Crystal, Space group, Case, Theory, Result
orthorhombic intermetallic Fe₅Co₃PtNi, Amm2, -1% biaxial strain in the (001) plane, GGA-PBEsol, maximum distance from Fe to its first-shell neighbors 2.628 Å; out-of-plane strain ε⊥ for the (001) orientation 1.546 %
orthorhombic TiSO₅, Pnma, "+1.6% biaxial strain in the (100) plane, other dimensions held", GGA-PBE, calculated lowest direct bandgap 2.110 eV
tetragonal ZnP₄ (zinc tetraphosphide), P4₁2₁2, -, GGA-PBEsol, volume 17.8 Å³ per atom
monoclinic silver antimonide AgSb₂, P2₁/c, -, GGA-PBEsol, volumetric mass density 6.772 g/cm^3; average nearest-neighbour interatomic distance 2.722 Å; unit-cell edge length a 6.850 Å; b 5.913 Å; lattice parameter c 9.203 Å; angle between the a and c axes of the conventional cell 112.4 °